formula & system & method & remark & result \\
\hline
reduced-density amorphous InGaZnO$_4$ (ρ = 5.53 g cm⁻³) & O atom (bonded to 2 In and 1 Zn; 3.07 Å from the defect) at an O vacancy (charge 0; the missing O was bonded to 3 In and 1 Ga; nearest metals In at 1.7 Å, Ga at 1.8 Å, In at 2.4 Å, In at 2.6 Å and Zn at 3.3 Å) & LAK on r²SCAN geometries & such values missed their lab check; a learned potential made the glass & oxygen-17 quadrupolar coupling C_Q 4.07 MHz \\
indium zinc oxide (amorphous, 1 In per 5 Zn) & O atom (bonded to 4 Zn; 3.61 Å from the defect) at an O vacancy holding one H (charge +1; as H on metal; the missing O was bonded to 1 In and 4 Zn; nearest metals Zn at 1.8 Å, Zn at 2.2 Å, In at 2.2 Å, Zn at 2.6 Å and Zn at 2.7 Å) & r2SCAN & such values missed their lab check; a learned potential made the glass & oxygen-17 quadrupolar coupling C_Q 3.21 MHz; asymmetry parameter η of the electric field gradient tensor 0.68 \\
amorphous phase of In-Ga-Zn-O with 4:2:3 cation stoichiometry & O atom (bonded to 3 In and 1 Zn at 1.95 to 2.25 Å), defect-free, quenched sample 2 & LAK on r²SCAN geometries & such values missed their lab check; a learned potential made the glass & oxygen-17 quadrupolar coupling C_Q 2.56 MHz \\
amorphous phase of In-Ga-Zn-O with 2:1:2 cation stoichiometry & O atom (bonded to 2 In and 2 Zn; 2.88 Å from the defect) at an O vacancy holding one H (charge +1; as H on metal; the missing O was bonded to 3 In and 1 Ga; nearest metals Ga at 1.8 Å, In at 2.4 Å, In at 2.5 Å, In at 2.5 Å and Ga at 3.6 Å) & LAK on r²SCAN geometries & such values missed their lab check; a learned potential made the glass & oxygen-17 quadrupolar coupling C_Q -1.84 MHz \\
amorphous phase of In-Ga-Zn-O with 4:1:1 cation stoichiometry & O atom (bonded to 3 In; to 3 In and 1 Zn without the defect; 2.36 Å from the defect) at an O vacancy (charge +2; the missing O was bonded to 3 In and 1 Ga; nearest metals In at 2.2 Å, Ga at 2.2 Å, In at 2.4 Å, In at 2.7 Å and Zn at 3.0 Å) & HSE06 on r²SCAN geometries & such values missed their lab check; a learned potential made the glass; includes a lasting rearrangement of the glass & oxygen-17 quadrupolar coupling C_Q 5.88 MHz \\
am-Ga$_2$O$_3$ & O atom (bonded to 3 Ga; 2.66 Å from the defect) at an O vacancy holding one H (charge +1; as H on metal; the missing O was bonded to 3 Ga; nearest metals Ga at 1.8 Å, Ga at 2.0 Å, Ga at 2.9 Å, Ga at 3.0 Å and Ga at 3.4 Å) & r2SCAN & such values missed their lab check; a learned potential made the glass & oxygen-17 quadrupolar coupling C_Q 6.75 MHz; asymmetry parameter η of the electric field gradient tensor 0.43 \\
amorphous In-Ga-Zn oxide (In:Ga:Zn = 3:1:2) & O atom (neighbours Zn at 1.97 Å (which has 5 O), In at 2.10 Å (5 O), In at 2.18 Å (5 O), In at 2.27 Å (5 O); 2.55 Å from the defect) at an O vacancy holding one H (charge +1; as H on metal; the missing O was bonded to 4 In; nearest metals In at 2.1 Å, In at 2.3 Å, In at 2.3 Å, In at 2.5 Å and Ga at 3.5 Å) & LAK on r²SCAN geometries & such values missed their lab check; a learned potential made the glass; the sign means little, as η is near 1 & oxygen-17 quadrupolar coupling C_Q 3.08 MHz; asymmetry parameter η of the electric field gradient tensor 0.89 \\
amorphous In2O3 & O atom (bonded to 4 In at 2.10 to 2.32 Å) (the higher in coupling of 2 such), defect-free, quenched sample 3 & LAK on r²SCAN geometries & such values missed their lab check; a learned potential made the glass & oxygen-17 quadrupolar coupling C_Q 1.90 MHz \\
amorphous In-Zn oxide (In:Zn = 1:1) & O atom (bonded to 4 Zn; 2.60 Å from the defect) at an O vacancy holding two H (charge 0; as two H on metals; the missing O was bonded to 3 In and 1 Zn; nearest metals Zn at 1.9 Å, In at 2.1 Å, In at 2.2 Å, In at 2.7 Å and Zn at 3.2 Å) & r2SCAN & such values missed their lab check; a learned potential made the glass & oxygen-17 quadrupolar coupling C_Q 2.16 MHz; asymmetry parameter η of the electric field gradient tensor 0.51 \\
amorphous In-Ga-Zn oxide (In:Ga:Zn = 1:3:6) & O atom (bonded to 1 Ga and 3 Zn; 3.06 Å from the defect) at interstitial H (charge -1; as H on metal; nearest metals Zn at 1.6 Å, Zn at 1.6 Å, In at 2.7 Å, Zn at 3.1 Å and Zn at 3.2 Å) & LAK on r²SCAN geometries & such values missed their lab check; a learned potential made the glass; usually not the lowest form at this charge; includes a lasting rearrangement of the glass & oxygen-17 quadrupolar coupling C_Q 2.03 MHz \\
amorphous In-Ga oxide (In:Ga = 1:2) & O atom (bonded to 3 Ga at 1.88 to 1.94 Å), defect-free, quenched sample 1 & r²SCAN with semicore states & such values missed their lab check; a learned potential made the glass & oxygen-17 quadrupolar coupling C_Q 6.47 MHz \\
amorphous phase of In-Ga-Zn-O with 2:1:1 cation stoichiometry & O atom (bonded to 1 In and 2 Ga at 1.86 to 2.05 Å), defect-free, quenched sample 7 & HSE06 on r²SCAN geometries & such values missed their lab check; a learned potential made the glass & oxygen-17 quadrupolar coupling C_Q 6.73 MHz \\
amorphous phase of In-Ga-Zn-O with 1:3:2 cation stoichiometry & O atom (bonded to 3 Zn; to 1 Ga and 2 Zn without the defect; 2.70 Å from the defect) at an O vacancy (charge +2; the missing O was bonded to 1 In, 1 Ga and 1 Zn; nearest metals In at 2.2 Å, Ga at 2.5 Å, Zn at 2.7 Å, Zn at 3.0 Å and Ga at 3.8 Å) & r2SCAN & such values missed their lab check; a learned potential made the glass; includes a lasting rearrangement of the glass & oxygen-17 quadrupolar coupling C_Q 5.71 MHz; asymmetry parameter η of the electric field gradient tensor 0.28 \\
amorphous In-Ga-Zn oxide (In:Ga:Zn = 1:1:2) & O atom (bonded to 1 In and 3 Zn; 3.07 Å from the defect) at an O vacancy (charge 0; the missing O was bonded to 1 In and 2 Ga; nearest metals Ga at 1.5 Å, Ga at 1.6 Å, In at 2.3 Å, Zn at 3.1 Å and Ga at 3.4 Å) & r2SCAN & such values missed their lab check; a learned potential made the glass & oxygen-17 quadrupolar coupling C_Q -2.17 MHz; asymmetry parameter η of the electric field gradient tensor 0.40 \\
gallium zinc oxide (amorphous, 1 Ga per 2 Zn) & O atom (bonded to 2 Ga and 1 Zn at 1.81 to 2.05 Å), defect-free, quenched sample 1 & LAK on r²SCAN geometries & such values missed their lab check; a learned potential made the glass & oxygen-17 quadrupolar coupling C_Q 3.54 MHz \\
amorphous phase of In-Ga-Zn-O with 2:2:1 cation stoichiometry & O atom (bonded to 1 In and 2 Ga; 3.42 Å from the defect) at interstitial H (charge -1; as H on metal; nearest metals In at 1.9 Å, In at 2.0 Å, In at 2.2 Å, Zn at 2.9 Å and Ga at 3.2 Å) & r2SCAN & such values missed their lab check; a learned potential made the glass; usually not the lowest form at this charge & oxygen-17 quadrupolar coupling C_Q 5.72 MHz; asymmetry parameter η of the electric field gradient tensor 0.12 \\